{"formula": "carbon bisulfide (CS2)", "sg": "P4_2/mnm", "case": "external pressure of 0.5 GPa", "xc": "PBEsol+D3(BJ)", "mean electron effective mass [m_e]": 0.82}
{"formula": "silver(I) dicyanamide (AgC2N3)", "sg": "Cmcm", "xc": "DFT-LDA", "mean electron effective mass [m_e]": 0.33}
{"formula": "Ag2CdSnSTe3", "sg": "Cm", "case": "Cm site ordering, fraction of unlike pairs = 50%", "xc": "r²SCAN", "mean electron effective mass [m_e]": 0.07}
{"formula": "MgAl2HfO6 (magnesium aluminum hafnium oxide)", "sg": "R3", "xc": "r²SCAN", "mean electron effective mass [m_e]": 0.86}
{"formula": "C6H6S6", "sg": "P2_1/c", "case": "external pressure of 3 GPa", "xc": "vdW-DF-cx", "mean electron effective mass [m_e]": 1.39}
{"formula": "C20H14N2", "sg": "P-1", "case": "external pressure of 2 GPa", "xc": "vdW-DF2", "mean electron effective mass [m_e]": 2.77}
{"formula": "C10H18", "sg": "P2_1/c", "xc": "TM", "mean electron effective mass [m_e]": 1.78}
{"formula": "PbIn2SnO6 (lead indium tin oxide)", "sg": "R-3", "case": "external pressure of 6 GPa", "xc": "GGA-PBEsol", "mean electron effective mass [m_e]": 0.28}
{"formula": "C4H6N4O3S2", "sg": "P-1", "case": "biaxial ε∥ = -0.5%, (100) plane", "xc": "DFT-LDA", "mean electron effective mass [m_e]": 3.24}
{"formula": "Ca2MgTe3 (calcium magnesium telluride)", "sg": "Immm", "xc": "mTASK", "remark": "doubtful", "mean electron effective mass [m_e]": 0.35}
{"formula": "Cs2NiBrCl5", "sg": "I4mm", "case": "biaxial ε∥ = +1.2%, (001) plane", "xc": "HSE", "mean electron effective mass [m_e]": 1.17}
{"formula": "Te2Se", "sg": "P63mc", "case": "+3% uniaxial strain along [0001]", "xc": "DFT-LDA", "mean electron effective mass [m_e]": 0.10}
{"formula": "YSc2Ga3N6 (yttrium scandium gallium nitride)", "sg": "Cm", "case": "in the YSc2In3N6 lattice", "xc": "r²SCAN", "remark": "doubtful: a control may not isolate what it is meant to, or may not be quite as described", "mean electron effective mass [m_e]": 0.23}
{"formula": "InGaZnO4", "sg": "R3m", "case": "+1.5% biaxial strain in the (11-20) plane", "lab value": "unstrained InGaZnO4 (amorphous): electron mass 0.34 m_e", "xc": "r²SCAN", "mean electron effective mass [m_e]": 0.22}
{"formula": "stannic fluoride (SnF4)", "sg": "C2/c", "case": "external pressure of 4 GPa", "xc": "vdW-DF", "mean electron effective mass [m_e]": 0.49}
{"formula": "HgMg4Se2Te3", "sg": "R3m", "case": "ε_[11-20] = -1.6%, uniaxial", "xc": "r²SCAN", "mean electron effective mass [m_e]": 0.15}
{"formula": "ilmenite lithium metaniobate", "xc": "GGA-PBEsol", "remark": "doubtful", "mean electron effective mass [m_e]": 2.28}
{"formula": "Ge2H6O2S", "sg": "Cmcm", "xc": "rVV10", "mean electron effective mass [m_e]": 0.78}
{"formula": "tetragonal tungstia", "sg": "P4/ncc", "lab value": "WO3 (P21/c): electron mass 0.9 m_e (298 K, approximate value)", "xc": "DFT-LDA", "remark": "doubtful: the cell's symmetry or starting geometry may have kept it from a lower structure", "mean electron effective mass [m_e]": 0.23}
{"formula": "Zn4SSe2Te", "sg": "Pmm2", "xc": "DFT-LDA", "mean electron effective mass [m_e]": 0.10}
{"formula": "Al2Se5", "sg": "C2/m", "case": "at 1.5 GPa", "xc": "r²SCAN+D3(BJ)", "mean electron effective mass [m_e]": 0.27}
{"formula": "PbCdS2 (lead cadmium sulfide)", "sg": "P3m1", "case": "external pressure of 1 GPa", "xc": "r²SCAN", "mean electron effective mass [m_e]": 0.42}
{"formula": "silver selenogallate (AgGaSe2)", "sg": "Ibam", "xc": "sX-LDA", "mean electron effective mass [m_e]": 0.35}
{"formula": "Ga2S2Te", "sg": "I41md", "case": "+1% uniaxial strain along [100], other dimensions held", "xc": "GGA-PBEsol", "remark": "doubtful", "mean electron effective mass [m_e]": 0.38}
{"formula": "sodium aluminum double tungstate (NaAlW2O8)", "sg": "P-3m1", "xc": "GGA-PBEsol", "remark": "doubtful", "mean electron effective mass [m_e]": 2.41}
{"formula": "Ag5Se2Cl", "sg": "C2/m", "case": "+2.4% biaxial strain in the (001) plane, other dimensions held", "xc": "HSE", "mean electron effective mass [m_e]": 0.23}
{"formula": "C4H6I2N2Zn", "sg": "Cmcm", "case": "external pressure of 4 GPa", "xc": "MS1", "mean electron effective mass [m_e]": 1.41}
{"formula": "ordered MgS0.25Se0.75", "sg": "Pmm2", "xc": "TASK", "remark": "doubtful", "mean electron effective mass [m_e]": 0.33}
{"formula": "K2HfPoO6", "sg": "Fm-3m", "xc": "SCAN", "mean electron effective mass [m_e]": 0.33}
{"formula": "Ag2ScAlSTe3", "sg": "P1", "case": "in the Ag2AlGaSTe3 lattice", "xc": "r²SCAN", "remark": "doubtful", "mean electron effective mass [m_e]": 0.76}
{"formula": "CaCdMo2O8", "sg": "I-4", "case": "on the lattice of SrCaMo2O8", "xc": "vdW-DF-C09", "mean electron effective mass [m_e]": 0.99}
{"formula": "PbMg2SeTe2", "sg": "Cm", "xc": "GLLB-SC", "mean electron effective mass [m_e]": 0.66}